First-principles data

At the GGA-PBEsol level, the (100) surface of BaAu2GaSi (P4/nmm) (4.5 Å film) (remark: doubtful) shows a WF of 3.00 eV.
At the rMS-RPBEl level, the (101) Cu$_{4}$Ni$_{2}$Sc surface (I4/mmm) (11.2 Å slab) shows a WF of 4.47 eV.
According to GGA-PBEsol, the (100) surface of HfRhNiZn (I-4m2) (4.0 Å film) has a WF of 4.22 eV.
At the MS-PBEl level, a film with its surfaces parallel to the (10$\bar{1}$0) planes of In$_{2}$La$_{3}$Ge (ca. 9 Å thick, in the ordered crystal's own setting, outermost In sites occupied by Ga) shows a WF of 2.65 eV.
According to r²SCAN, the (110) ZrHf$_{4}$C$_{2}$N$_{3}$ surface (I4mm) (6.8 Å slab) has a WF of 2.56 eV.
At the HSE06 level, a (001) film of Ca8Mg2Rh (about 13 Å thick (on the ordered crystal's own axes), with Ba for the outermost Ca) shows a WF of 2.51 eV.
According to optB86b-vdW, a film with its surfaces parallel to the (10$\bar{1}$0) planes of AgCa$_{2}$ (roughly 7 Å in thickness, outermost Ca sites occupied by Mg) has a WF of 3.28 eV.
According to GGA-PBEsol, the (001) surface of MoCo8 (I4/mmm) (3.5 Å film) has a WF of 4.74 eV.
At the r²SCAN+SOC level, the (100) surface of TiSiNbGe3 (C2) (4.3 Å film) shows a WF of 4.46 eV.
According to GGA-PBEsol, the (110) PdTaTiHf surface (P4mm) (4.6 Å slab) has a WF of 4.00 eV.
According to LDA, the (110) AuO surface (P2$_{1}$/c) (7.8 Å slab) has a WF of 6.64 eV.
At the LDA level, the (10$\bar{1}$0) Al$_{6}$Zn$_{2}$Ni surface (P$\bar{6}$2m) (6.0 Å slab) shows a WF of 4.39 eV.